First-principles data

Compound	Symmetry	System	Method	Remark	Result	experimental value
Nb<sub>5</sub>HfSc<sub>6</sub>O<sub>24</sub>	P-1, triclinic	-	r2SCAN	-	volume 11.8 Å³ per atom	-
C11b NbSi<sub>2</sub>(110) surface	I4/mmm, tetragonal	slab: large	r2SCAN	-	adsorption energy of F by r2SCAN -1.71 eV	-
Ca3WO6	P21/c	(101) surface	r2SCAN	perhaps lowered by a distortion	surface energy 1.14 J/m²	-
Al<sub>8</sub>LaSr<sub>3</sub>	R3m, rhombohedral	N at an interstitial site (N<sub>i</sub>)	r2SCAN	-	binding energy of one added N atom 1.01 eV; volume that one added N atom takes up 11.5 Å³; change of the cell's net moment with one N atom added 0.00 μB	-
V<sub>5</sub>La<sub>4</sub>Pb<sub>6</sub>Sr<sub>2</sub>S<sub>22</sub>	P-1, triclinic	-	r²SCAN+rVV10	-	density 5.50 g/cm³; energy above competing phases 2 meV/atom; cohesive energy 4.90 eV/atom; states at Fermi level 0.00 per eV per atom	-
Ba<sub>2</sub>CaB<sub>2</sub>O<sub>6</sub>	C2/m, monoclinic	-	HSE06	-	computed band gap 6.37 eV	-
ordered ZnGa<sub>2</sub>Se<sub>2.5</sub>S<sub>1.5</sub>	P2<sub>1</sub>, monoclinic	-	r2SCAN	-	shear modulus 29 GPa; Young's modulus 73 GPa	-
In<sub>8</sub>Mg	I4/mmm, tetragonal	-	LDA	-	energy of formation -0.03 eV per atom	-
V<sub>2</sub>Mn<sub>23</sub>O<sub>50</sub>	R-3, rhombohedral	-	r²SCAN+U+rVV10	the magnetic order is undecided	largest atomic moment 3.96 μB; magnetisation 0.90 T; lead of parallel spins over the best other order 0.0 meV per magnetic atom	-
HfAc<sub>2</sub>Se<sub>5</sub>	Pnma, orthorhombic	-	HSE06	-	computed least direct gap 1.73 eV; computed band gap with spin-orbit coupling 1.60 eV	-
Tc<sub>2</sub>Pb<sub>5</sub>O<sub>12</sub>	C2/c, monoclinic	-	r2SCAN	-	density 6.10 g/cm³; energy above competing phases -5 meV/atom; cohesive energy 4.61 eV/atom	-
rock-salt LaTe	Fm-3m, cubic	-	the RPA on formation and cohesion (on r²SCAN's orbitals)	-	formation energy by the RPA -1.69 eV per atom	formation enthalpy -279.2 kJ/mol, or -1.447 eV/atom (298 K, Knudsen effusion mass spectrometry)
Sn<sub>7</sub>Hf<sub>8</sub>CaS<sub>24</sub>	Pm, monoclinic	-	r²SCAN+rVV10, with faces that a learned potential relaxed and DFT didn't	-	formation energy of a 5 nm particle, from slabs that a learned potential relaxed and DFT didn't -1.306 eV per atom	-
Sn<sub>2</sub>CoLa	Cmcm, orthorhombic	-	r2SCAN	-	largest atomic moment 1.30 μB; magnetisation 0.00 T; size of the spin polarisation at Fermi level 0.00 %; lead of parallel spins over the best other order -103 meV per magnetic atom	-
Hf2Cd2N	P-3m1	-	LDA	-	net moment 0.00 μB per atom	-
TiSO<sub>6</sub>H<sub>2</sub>	Pnma, orthorhombic	-	r2SCAN	-	energy of formation -1.85 eV per atom	-
MnCo2As	Fm-3m	-	r2SCAN	-	largest atomic moment 3.43 μB; magnetisation 1.48 T; size of the spin polarisation at Fermi level 100 %; lead of parallel spins over the best other order 224 meV per magnetic atom	-
NbThGe	P4/nmm, tetragonal	-	r2SCAN	-	density 9.65 g/cm³; energy above competing phases 4 meV/atom; cohesive energy 6.01 eV/atom; states at Fermi level 0.59 per eV per atom	-
IrSn<sub>2</sub>O<sub>6</sub>	Pmma, orthorhombic	-	r2SCAN	-	density 8.36 g/cm³; energy above competing phases 30 meV/atom; cohesive energy 4.94 eV/atom; states at Fermi level 0.16 per eV per atom	-
La<sub>2</sub>Ca<sub>3</sub>Te<sub>2</sub>O<sub>12</sub>	P2<sub>1</sub>/c, monoclinic	-	r2SCAN	-	bulk modulus 101 GPa	-
W<sub>5</sub>B<sub>2</sub>C<sub>3</sub>	P-6m2, hexagonal	-	r2SCAN	-	computed band gap 0.00 eV	-
ScNbNi6	P-6m2	-	r2SCAN	-	energy of formation -0.35 eV per atom	-
CaLi<sub>2</sub>O<sub>2</sub>	P-3m1, trigonal	-	PBE0	-	computed least direct gap 7.38 eV; density 2.74 g/cm³	-
GaCsTeS	C2/m, monoclinic	-	r2SCAN	-	volume 37.4 Å³ per atom	-